* hexagonal La2O3 (P-3m1), Zr on La's site next to interstitial O, charge 0, spin 1/2, about Cs symmetry, nucleus: La with 7 O at 2.28 to 2.78 Å, 5.51 Å from the atom with the most spin: HSE06 hybrid DFT (remark: this charge is never the stable one; the isotropic part lacks core polarization) isotropic ¹³⁹La hyperfine coupling a 4.00 MHz, axial ¹³⁹La hyperfine coupling b (A∥ = a + 2b) 0.58 MHz